{"formula": "B2 FeRh", "sg": "Pm-3m", "xc": "revTPSS", "largest spin moment on one atom [μB]": 3.210, "experiment": "ordered moment 3.2 μB (CsCl type, for Fe, ferromagnetic phase, neutron diffraction)"}
{"formula": "polar orthorhombic ZrO2", "case": "substitutional N on the O site (3-fold site), with 12.5% nitrogen", "xc": "r2SCAN meta-GGA", "remark": "doubtful", "largest spin moment on one atom [μB]": 0.562}
{"formula": "epsilon-FeSi (001)", "sg": "P213, no. 198", "case": "d_slab = 4.4 Å", "xc": "DFT (PBEsol)", "largest spin moment on one atom [μB]": 1.874}
{"formula": "MnBi2S2Te2", "sg": "R3m", "case": "sheet, 2 layers", "xc": "rev-vdW-DF2", "largest spin moment on one atom [μB]": 4.188}
{"formula": "La2CoRuO6", "sg": "P21/c", "case": "(010) surface, 8.6 Å film", "xc": "DFT (PBE)", "remark": "doubtful: differences from other cells or methods may come from unequal k-meshes, smearings or other settings", "largest spin moment on one atom [μB]": 2.358}
{"formula": "MnPtS4", "case": "isolated sheet", "xc": "DFT (PBE)", "largest spin moment on one atom [μB]": 2.970}
{"formula": "MgNiO2 (10-10)", "sg": "R-3m, no. 166", "case": "d_slab = 3.5 Å", "xc": "PBEsol+U", "largest spin moment on one atom [μB]": 1.699}
{"formula": "NbTaTi2O8", "sg": "C2/m", "xc": "LAK", "largest spin moment on one atom [μB]": 0.733}